| Formula | Symmetry | System | Theory | Ionization potential (IP) [eV] |
|---|---|---|---|---|
| KPdPS4 | P42/mnm | (001) surface, ending in half a plane of K over S, from the bulk band edges | r2SCAN+rVV10 | 4.24 |